Q: What does r2SCAN+rVV10 give for ZrAg2Cl6 in R-3 (-2% isotropic strain within the (0001) plane)?
A: The theoretical energy band gap is 2.87 eV.

Task: estimate the rev-vdW-DF2 result for TaTlF6 in R-3.
Answer: average electron effective mass 1.84 m_e

Task: estimate the PBEsol result for KCs3H4S4 in R3m.
Answer: V/N 28.1 Å³/atom

Q: What does SCAN+rVV10 give for HgCd2Mg2SeTe4 in Cm (-3% isotropic strain within the (010) plane)?
A: The theoretical energy band gap is 1.00 eV.

Q: What does PBEsol give for TiAg2Rb2Se4 in C222?
A: The ΘD (elastic) is 178.0 K.

Task: estimate the r2SCAN result for TiMoAu in P4/nmm.
Answer: phonon-induced electrical resistivity parallel to the basal plane at room temperature 13.98 μΩ·cm, c-axis ρe-ph at room temperature 19.09 μΩ·cm, electron-phonon coupling parameter 0.255 and electronic mean free path at room temperature 10.10 nm

Task: estimate the r2SCAN+rVV10 result for PtSn2SeS5 in Cm.
Answer: average electron effective mass 0.57 m_e

Task: estimate the r2SCAN+D4 result for Al5P2As3 in I-4m2 (at 6 GPa).
Answer: V/N 20.4 Å³/atom